DFT results

At the r²SCAN+SOC level, Al3GaPd4La2 (No. 21) shows a density of states within about 0.4 eV of the Fermi energy of 0.612 states/eV per atom.